Crystal, Case, Functional, Remark, Result
substitutional platinum on an niobium site in a-NbN, mean over sites, DFT-r2SCAN, not checked against measurements; a learned potential made the glass; some hops don't start from their lowest state; some hops differ from the host atom's; sites were chosen for an easy hop of the host's atom, "dopant–vacancy pair binding energy, adjacent Nb vacancy, positive if attractive -0.26 eV; vacancy-assisted diffusion activation energy measured from the Nb self-diffusion value (difference of migration barriers, less the binding to the vacancy) -0.98 eV"
substitutional gold on an niobium site in a-Ni60Nb40, mean over sites, DFT-r2SCAN, not checked against measurements; a learned potential made the glass; only 2 sites gave a value; sites were chosen for an easy hop of the host's atom, "dopant–vacancy pair binding energy, adjacent Nb vacancy, positive if attractive -0.09 eV; migration barrier into a neighboring Nb vacancy 0.85 eV"